Simulation summary

[HSE03] orthorhombic SrCaAsI (Pmm2), (001) in-plane biaxial strain of -0.5%: calculated minimum direct band gap = 1.526 eV